Calculated properties

formula & space group & functional & birefringence Δn & refractive index \\
\hline
Bi$_{12}$HfO$_{20}$ & I23, #197 & r²SCANh, of the electrons alone, at long wavelengths & 0.000 & 2.318 \\